First-principles data

According to DFT-r2SCAN, InRhNiMn (space group F-43m) has an elastic constant (C11) of 207 GPa, an elastic constant (C12) of 134 GPa and an elastic constant (C44) of 95.4 GPa.